Computed values

| formula | symmetry | case | functional | remark | result |
|---|---|---|---|---|---|
| orthorhombic BiSbTe3 | Pnma, #62 | - | DFT (PBEsol) | - | volume 32.5 Å3/atom |
| GeSc2Te4 | - | nanosheet | HSE06 hybrid DFT | - | computed VBM–CBM gap 1.37 eV |
| Lu6ZnInC2 | P4/mmm | - | PET-MAD-S 1.6 (machine-learned potential) | - | elastic stiffness coefficient c44 63.95 GPa |
| tetragonal RuTiSr2O6 | I4/m, #87 | - | r2SCAN meta-GGA | - | density of electronic states g(E) within roughly 0.2 eV on either side of the Fermi level 0.595 states/eV per atom |
| rhombohedral Nb2Li2O3Se3 | R3, #146 | - | SevenNet-l3i5 (machine-learned potential) | - | lowest q = 0 optical phonon frequency ν_opt (minus sign if imaginary) -120.8 cm^-1 |
| rhombohedral Nb3Ta4C7 | R-3m, #166 | +3% biaxial strain in the (0001) plane, other dimensions held | PET-MAD-S 1.6 (machine-learned potential) | - | total energy per atom referenced to zero strain 32.01 meV atom⁻¹; avg. in-plane stress (+ = tension) 15.19 GPa |
| monoclinic Nb3Ta2C5 | C2/m, #12 | - | PET-OMat-S (machine-learned potential) | - | volume 11.4 Å3/atom |
| monoclinic SnZnCs6Te6 | Cm, #8 | - | DFT (PBEsol) | doubtful | CBM effective mass 0.52 m_e |